| Compound | System | Functional | Remark | Average minority-spin Mn d-level energy in the conduction band above the valence-band edge [eV] | Minority-spin Mn d resonant band minimum in the conduction band relative to the VBM [eV] | E_top(Mn d, minority spin, in CB) − E_VBM [eV] | Minority-spin Mn d-level occupancy in the CB [%] | Mn projection of the minority-spin Mn d-like band in the CB [%] |
|---|---|---|---|---|---|---|---|---|
| SiGe:Mn (F-43m, N_Mn = 3.7×10²⁰ cm⁻³, 1.56% of Si sites) | periodically doped ordered alloy, neutral impurities, r2SCAN cell parameters from before doping, excluding SOC | TASK on r2SCAN geometries | not checked against measurements; its carriers are neither clearly free nor bound; the valence band edge is ill-defined | 2.22 | 1.77 | 2.85 | 0.0 | 37 |
| Mn-substituted Si (Fd-3m, dopant site fraction 3.12%, dopant density 1.5×10²¹ cm⁻³) | periodic dopants in the neutral charge state, lattice vectors of the r2SCAN-relaxed undoped host, spin-orbit effects omitted | r2SCAN | not checked against measurements; its carriers are neither clearly free nor bound; the valence band edge is ill-defined | 1.68 | 0.75 | 3.13 | 0.0 | 57 |